Compound	Space group	Case	Method	Remark	Result
α-cristobalite SiO$_2$(101) surface with 4.9 single silanol groups per nm²	-	band of the N-C stretch of CH3 bonded to N (mixed with the torsion of OH bonded to Si; C-C stretch of CH3 bonded to C; the lower in wavenumber of 2 such; one mode per cell) at the reacting site after the step O-H* + Hf(NEtMe)4 → O-Hf(NEtMe)3* + HNEtMe, supercell cross-section 1.6 nm²	r2SCAN+rVV10	the product may have lower forms	mean length of the stretching bonds 1.462 Å; Cartesian force constant between the bond's two atoms (along the bond) 19.1 eV/Å²; share of the named motion in the band 23 %
water-driven breaking of the Si–O bond in Si(OH)$_3$–OPO(OH)$_2$ (model cluster for PSG) in aqueous solution, promoted by H$_3$PO$_4$	-	explicit solvation by 3 further H2O, 1 mol dm⁻³ etchant, by an associative mechanism	r2SCAN-D4/SMD//B3LYP-D4	this method missed its lab check	Gibbs energy barrier at 25 °C (largest rise from the reactants or any minimum reached first) 54.8 kJ/mol; log10 of the Eyring rate per bond in s⁻¹ (25 °C, 1 mol/L of etchant) 3.2
H-covered Si(001)-2×1, strained by −3.0% in its plane	-	neutral Al atom on Si's site, 2.22 nm² cell	r2SCAN+rVV10	this method missed its lab check	segregation energy from the ninth atomic layer to the top atomic layer (negative if favourable) -0.25 eV; segregation energy from the ninth atomic layer to the second atomic layer (negative if favourable) -0.03 eV; segregation energy from the ninth atomic layer to the third atomic layer (between the dimer rows) (negative if favourable) -0.26 eV; segregation energy from the ninth atomic layer to the third atomic layer (under a dimer row) (negative if favourable) 0.14 eV; segregation energy from the ninth atomic layer to the fourth atomic layer (between the dimer rows) (negative if favourable) -0.14 eV; segregation energy from the ninth atomic layer to the fourth atomic layer (under a dimer row) (negative if favourable) 0.20 eV
SnS-structured monolayer SiGeSeTe with Si and Se uppermost and Ge and Te lowermost	-	paraelectric reference structure, own optimized lattice constants	r2SCAN+rVV10	not checked against measurements; the gap closes away from the polar form, so it's sensitive to the k-mesh	energy relative to the polar form 208.46 meV per 4-atom cell
rhombohedral barium titanate	-	N atom occupying an O lattice site	DD-RSH-CAM	an unsure finite-size correction; this method missed its lab check	transition level above valence band (+5/+4) 1.44 eV; transition level below conduction band (+5/+4) 3.75 eV
the first transition state in the aqueous oxidation of the Ge-Si bond of Ge(OH)F2-SiH3 (a cluster model of SiGe) by HO2⁻	-	3 further explicit waters, etchant at 1 mol/L, multistep oxidation; at this point: Ge-O forms and 2 H transfers	ωB97M-V/SMD//B3LYP-D4	-	Ge-Si Wiberg bond order (bond to the leaving group) 0.90; intrinsic atomic orbital charge on the central Ge 1.40 e; intrinsic atomic orbital charge on the leaving Si 0.44 e; Ge-O Wiberg bond order (forming bond) 0.08
Al-substituting Co at the [001] symmetric tilt Σ5 (210) grain boundary in CsCl-type NiAl	-	area per solute atom of 0.73 nm²	RPBE	not checked against measurements	segregation energy from a substitutional site in bulk NiAl (negative if bound) (most stable site) -0.39 eV
non-crystalline In-Ga oxide of metal composition In:Ga = 1:2	-	In atom (bonded to 6 O; 2.61 Å from the defect) at interstitial H (charge -1; as a hydroxyl; nearest metals Ga at 2.5 Å, In at 2.6 Å, Ga at 2.8 Å, In at 2.9 Å and Ga at 2.9 Å)	r²SCAN	such values missed their lab check, which had only other elements; a learned potential made the glass; metals trap two of the electrons, and in HSE06 such forms are almost never as stable as charge +1; includes a lasting rearrangement of the glass; the sign means little, as η is near 1	quadrupole coupling C_Q of ¹¹⁵In -131 MHz; field-gradient asymmetry η 0.94
wurtzite AlN	P63mc	Ga on Al's site next to interstitial N, charge +2, spin 1/2, about C1 symmetry, nucleus: Ga with 3 N at 1.86 to 1.87 Å, part of the defect, 2.44 Å from the atom with the most spin	HSE06	the isotropic part lacks core polarization	isotropic ⁶⁹Ga hyperfine coupling a 1.18 MHz; axial ⁶⁹Ga hyperfine coupling b (A∥ = a + 2b) 0.24 MHz
vapor-phase ligand metathesis of AlH$_2$F with BH$_3$ giving AlH$_3$ and BH$_2$F	-	-	ωB97X-D3(BJ)	-	Al-F distance (reacting bond in the first reactant) 1.66 Å; Al-F Mayer bond order (reacting bond in the first reactant) 1.08; Hirshfeld charge on the Al in the first reactant 0.61 e; B-H distance (reacting bond in the second reactant) 1.20 Å; B-H Mayer bond order (reacting bond in the second reactant) 0.98; Hirshfeld charge on the B in the second reactant 0.18 e
gaseous Mo(C2H4)(CO)3	-	name: tricarbonyl(ethylene)molybdenum	binary-encounter-Bethe (BEB) theory on G0W0 levels//ωB97X-D3(BJ)	not checked against measurements	total electron-impact ionization cross section at 8 eV 0.0913 Å²; total electron-impact ionization cross section at 10 eV 1.12 Å²; total electron-impact ionization cross section at 12 eV 2.23 Å²; total electron-impact ionization cross section at 15 eV 4.01 Å²; total electron-impact ionization cross section at 20 eV 8.37 Å²; total electron-impact ionization cross section at 30 eV 14.8 Å²
WC	P-6m2	WC-type structure, under a constant hydrostatic tension of 2 GPa, in tension along [0001], other stresses relaxed, stress and strain counted from the hydrostatic state	r²SCAN	past the first instability in r2SCAN	lowest phonon frequency (over a small supercell's wavevectors without the translations, negative if imaginary, at 12.5% tensile strain) -1.87 THz; lowest phonon frequency (over a small supercell's wavevectors without the translations, negative if imaginary, at 15% tensile strain) -8.57 THz; lowest phonon frequency (over a small supercell's wavevectors without the translations, negative if imaginary, at 22.5% tensile strain) -12.17 THz
crystalline silicon (Fd-3m) with 7.7×10²⁰ cm⁻³ of vanadium impurities occupying 1.56% of the lattice sites	-	periodic dopants in charge state q = 0, undoped lattice parameters from r2SCAN, w/o SOC	TASK on r2SCAN geometries	not checked against measurements; its carriers are neither clearly free nor bound; the valence band edge is ill-defined	mean energy of the minority-spin V d level in the conduction band (above the valence band edge) 2.78 eV; bottom of the minority-spin V d level in the conduction band (above the valence band edge) 2.34 eV; top of the minority-spin V d level in the conduction band (above the valence band edge) 3.18 eV; filling of the minority-spin V d level in the conduction band 0.0 %; share on V of the minority-spin V d level in the conduction band 32 %
gaseous BCl3(OMe2)	-	name: trichloro(dimethyl ether)boron	G0W0@ωB97X-D3(BJ)//ωB97X-D3(BJ)	-	binding energy of occupied level 13 (counted from the highest, with levels of like energy grouped) 19.3 eV
cubic indium oxide	-	N interstitial, M$_{tot}$ = 2 μ_B at q = +1, M$_{tot}$ = 1 μ_B at q = 0	r²SCAN	the host also self-traps holes; such energies were too low in their lab check	vertical emission energy if radiative (hole capture at charge 0) 0.57 eV
gaseous PMe(OiPr)	-	name: isopropoxo(methyl)phosphorus	ωB97M-V//ωB97X-D3(BJ)	not checked against measurements	adiabatic ionization energy 6.80 eV
BOC(CH$_3$)(CHC(CH$_3$)(O))_ad → acac_ad + B_ad on rhodium (100)	-	acac: acetylacetonate	RPBE//rev-vdW-DF2	-	activation barrier from the adsorbed reactant 1.16 eV
wurtzite CdSe (P63mc) with Al on 6.25% of the Cd sites (1.1×10²¹ cm⁻³)	-	periodic array of neutral dopants, at the undoped r2SCAN+rVV10 lattice, no spin-orbit coupling	HSE06 on r2SCAN geometries	not checked against measurements	Fermi level above the conduction band edge (undoped host with as many electrons in rigid bands) 1.535 eV; density of states at the Fermi level (undoped host with as many electrons in rigid bands) 2e+21 per eV per cm³
bare p(2x2) Ge(100) slab with buckled Ge–Ge dimers	-	gain peak (mostly the wag of CH2 bonded to C and N) in the infrared difference spectrum (after less before, reacting groups only, field normal to the surface, 20 cm-1 line width) of the step Hf(NEtMe)4 → Hf(NEtMe)3* + NEtMe*, supercell cross-section 1.3 nm²	r2SCAN+rVV10	not checked against measurements; the product may have lower forms	infrared intensity gained (per cell, as that of one line of the same height) 5.5 km/mol
gaseous PFBr	-	name: bromofluorophosphorus	G0W0@ωB97X-D3(BJ)//ωB97X-D3(BJ)	not checked against measurements	binding energy of occupied level 1 (counted from the highest, with levels of like energy grouped) 8.9 eV; binding energy of occupied level 2 (counted from the highest, with levels of like energy grouped) 11.4 eV; binding energy of occupied level 3 (counted from the highest, with levels of like energy grouped) 11.6 eV; binding energy of occupied level 4 (counted from the highest, with levels of like energy grouped) 11.9 eV; binding energy of occupied level 5 (counted from the highest, with levels of like energy grouped) 12.2 eV; binding energy of occupied level 6 (counted from the highest, with levels of like energy grouped) 12.3 eV
amorphous In-Ga-Zn oxide (In:Ga:Zn = 3:2:1)	-	H atom (neighbours In at 1.71 Å (which has 4 O); nearest O at 2.51 and 2.81 Å) at an O vacancy with one H 2.8 Å away (charge -1; as H on metal; the missing O was bonded to 4 In; the metals nearest to the vacant site are In at 1.7 Å, In at 2.0 Å, In at 2.2 Å, In at 2.4 Å and Ga at 3.4 Å)	r²SCAN	such values missed their lab check, which had only other elements; a learned potential made the glass; it may ionize in a larger cell; metals trap two of the electrons, and in HSE06 such forms are almost never as stable as charge +1	quadrupole coupling C_Q of ²H 0.062 MHz; field-gradient asymmetry η 0.03
CoCp2 adsorbed on hydroxylated bixbyite Y2O3(111), with 3.1 bridging OH per nm²	-	intact molecule, surface coverage 0.52 nm^-2	r2SCAN+rVV10	-	deformation energy of the surface 0.15 eV; deformation energy of the adsorbate 0.01 eV; interaction energy of the deformed adsorbate and surface -1.12 eV; nonlocal dispersion term of the adsorption energy -0.48 eV
monoclinic hafnium oxide	-	Mg atom occupying a Hf lattice site paired with a Ta atom occupying a Hf lattice site, charge -2, spin 1/2, about C1 symmetry, nucleus: O with 1 Ta at 1.98 Å, 1 Hf at 2.00 Å and 1 Mg at 2.04 Å, 1.98 Å from the atom with the most spin	r2SCAN on HSE06 geometries	in a test radical the isotropic part was over 25% off the all-electron value	isotropic ¹⁷O hyperfine coupling a 1.48 MHz; axial ¹⁷O hyperfine coupling b (A∥ = a + 2b) -1.64 MHz
GaN(10-10), with one F on each top Ga and one H on each top N	-	etch step *Ga + *NH2 + HF(g) → *Ga-F + NH3(g) (HF turning NH2 into NH3; once the site has reacted with 1 HF), 0.99 nm² cell	RPBE//r2SCAN+rVV10	not checked against measurements; a better way to the gas may need less; includes a rearrangement after desorption	desorption energy of the gaseous product -0.26 eV
gaseous RuEt(CO)2	-	name: dicarbonyl(ethyl)ruthenium	binary-encounter-Bethe (BEB) theory on G0W0 levels//ωB97X-D3(BJ)	not checked against measurements	peak total electron-impact ionization cross section 18.9 Å²; electron energy at the peak of the ionization cross section 79 eV
amorphous As2Se3	-	reaction As-As + H2 → As-H + H-As of one molecule with one As-As bond, at one 2.51 Å bond picked for a low transition state and as typical, with the attacked As bonded to 1 Se and 2 As, and the leaving As to 2 Se and 1 As at angles of 89° and 107° to the bond, in the product	r2SCAN+rVV10	a learned potential made the glass	distance from the attacked As to the leaving As 3.88 Å; distance from the attacked As to the molecule's attacking H 1.53 Å; distance from the molecule's attacking H to the transferred H 3.47 Å; distance from the leaving As to the transferred H 1.54 Å
clean W(110)	-	C atom (in C2H4; bonded to 2 H and C, and to 3 W of the surface) of the adsorbed product of the step Et* → CH2=CH2* + H* (earlier: Et is adsorbed alone), areal coverage of 0.88 per square nanometer	PBEsol ΔSCF on r2SCAN+rVV10 geometries	not checked against measurements; the product may have lower forms	core-level C 1s binding-energy shift (relative to C bonded to 3 H and C in gaseous C2H6, after adding the adsorbate-free surface's work function) -1.10 eV
amorphous Ga-Zn oxide (Ga:Zn = 1:2)	-	Zn atom (bonded to 4 O; 3.80 Å from the defect) at an O vacancy (charge 0; the missing O was bonded to 1 Ga and 3 Zn; nearest metals Zn at 1.6 Å, Zn at 1.7 Å, Ga at 1.8 Å, Zn at 2.3 Å and Zn at 3.5 Å)	r²SCAN	not checked against measurements; a learned potential made the glass; with the core hole its sign may differ	initial-state Zn 1s binding-energy shift (relative to its element's mean in the defect-free film) 0.20 eV; initial-state Zn 1s binding-energy shift (relative to the same atom without the defect) -0.06 eV
reaction NiCp(NO)* → Ni(NO)* + (Cp)* on Si-terminated NiSi2(111) precovered with 2.6 N(CH3)2 per nm²	-	cell cross-section 1.15 nm^2	harmonic transition-state theory on rev-vdW-DF2	this method missed its lab check on clean surfaces' barriers; may be too fast, as any rise to the separated fragments isn't counted	log10 of the forward rate constant in s⁻¹ (200 °C) 9.3; log10 of the forward rate constant in s⁻¹ (300 °C) 9.9; log10 of the forward rate constant in s⁻¹ (400 °C) 10.4; log10 of the reaction probability per collision from the gas (300 °C, if the layer doesn't block it) 0.0
SiO$_2$/4H-SiC(1-100)	-	C atom (bonded to 1 C at 1.56 Å and 3 Si at 1.90 to 1.95 Å; bonded to the added C; 1.1 Å into the 4H-SiC from the interface) at interstitial C (charge -1; spin moment 1 μB; 0.9 Å into the 4H-SiC from the interface) in a stack	HSE06 ΔSCF	atoms' shifts narrowly missed their lab check; one small model of the interface; the mean of any spin-split line; includes a wider rearrangement of the stack; atoms move off their sites	core-level C 1s binding-energy shift (relative to the same atom without the defect) 0.19 eV
CHCCHCC adsorbed on the Ir (100) facet	-	-	rev-vdW-DF2	this method missed its lab check	formation energy (against CH4(g) and H2(g)) 5.05 eV
rock salt ZnO with S on 2.08% of the anion sites	-	Zn$_{48}$O$_{47}$S supercell, zero stress	HSE06 on r2SCAN+rVV10 geometries	the same calculation in r2SCAN+rVV10 missed its lab check	energy relative to the wurtzite phase 283.3 meV per formula unit